[LAK on r²SCAN geometries] amorphous In-Ga oxide (In:Ga = 1:2), O atom (bonded to 2 In and 1 Ga; to 3 In and 1 Ga without the defect; 3.82 Å from the defect) at interstitial H (charge -1; as H on metal; nearest metals Ga at 1.8 Å, In at 2.0 Å, In at 2.7 Å, Ga at 3.2 Å and In at 3.4 Å) (remark: such values missed their lab check; a learned potential made the glass; usually not the lowest form at this charge): NQCC C_Q for ¹⁷O = 3.71 MHz